AgNiCo2 (P3m1, No. 156), -0.5% uniaxial deformation along [0001]
functional: PET-OMat-S (machine-learned potential)
volume: 12.7 Å³/atom

lanthanum lutetium oxide (P3m1, No. 156)
functional: DFT (PBEsol)
volume: 14.3 Å³/atom

NaZnHF2 (Pmmm)
functional: DFT (PBEsol)
volume: 11.0 Å³/atom

SnSi3O8 (Immm, No. 71)
functional: rigid-ion Morse (force field)
lowest optical phonon at the zone centre (negative if imaginary): -207.2 cm⁻¹